Simulation summary

Within r²SCAN+SOC, the (001) face of Au₂Ag in I4/mmm (6.1 Å slab) (remark: doubtful) is found to have a work function of 5.01 eV.
Within DFT-PBEsol, the (112̄0) face of FeCoPtNi in R3m (6.5 Å slab) is found to have a theoretical band gap of 0.00 eV.
A neutral hafnium-on-zirconium antisite defect in ordered Hf₀.₂₅Zr₀.₇₅Se₂ in R3̄m (24 atoms/cell) was studied in DD-PBE0, where its theoretical widest gap near the Fermi level equals 0.788 eV and its theoretical gap between filled and empty levels equals 0.788 eV.
Within r²SCAN+D3(BJ), vanadium incorporated on the zirconium sublattice (site 1 of 2) in ordered ZrIn₀.₅Al₀.₅ in I4̄m2 (1-in-18 replacement) is found to have a density of states within about 0.4 eV of the Fermi level of 0.564 states/eV per atom.
Within DFT-PBEsol, a neutral oxygen monovacancy in K₂MgC₂O₆ in R3̄m (33-atom supercell, referenced to the pure elements) is found to have a defect formation energy of 5.02 eV.
Within BEEF-vdW, ZrNbRu₂ in P4/mmm is found to have a density of states within about 0.4 eV of the Fermi level of 0.999 states/eV per atom.
The (110) face of Sr₂In₃Bi₂ in C2/m (14.2 Å slab) was studied in optB88-vdW, where its work function equals 3.00 eV.
Within hybrid DFT (HSE06), the (11-20) surface of CsMgTlCl6 in P312 (6.6 Å film) is found to have an electron affinity of 4.74 eV.
Within DFT-PBEsol, a neutral oxygen monovacancy (site 2 of 2) in scandium chromite (ScCrO₃) in Pnma (40-atom supercell, referenced to the pure elements) (remark: not the ground state) is found to have a defect formation energy of 5.30 eV.
Within MACE-MPA-0 (machine-learned potential), La₂ScInO₆ in P2₁/c is found to have a bulk modulus of 149 GPa.
Indium incorporated on the titanium sublattice in 1T-titanium ditelluride (1-in-9 replacement) was studied in HISS, where its density of states within about 0.4 eV of the Fermi level equals 0.172 states/eV per atom.
The (001) surface of Ti2Fe3Pt4 in C2/m (15.3 Å film) was studied in PBEsol+DMFT, where its largest lasting moment of a d shell in the paramagnet equals 2.704 μB and its largest instantaneous moment of a d shell equals 2.838 μB.
Within DFT-PBEsol, ZnHfN₂ in I4̄2d is found to have a volume of 13.3 Å³/atom.
Within r²SCAN+D3(BJ), 3R-tantalum disulfide is found to have a density of states within about 0.4 eV of the Fermi level of 0.618 states/eV per atom.
Within r²SCAN+SOC, molybdenum incorporated on the tungsten sublattice in Nb₃WC₄ in R3̄m (1-in-4 replacement) is found to have a density of states within about 0.4 eV of the Fermi level of 0.372 states/eV per atom.
Within DFT (r2SCAN), Zn substituting for Mg (site 1 of 2) in clinopyroxene MgGeO3 in C2/c (1 in 8) is found to have a substitution energy of 3.09 eV.